DFT results

* HoMnB3C in Pbam, no. 55: GGA-PBE formation energy -0.45 eV/atom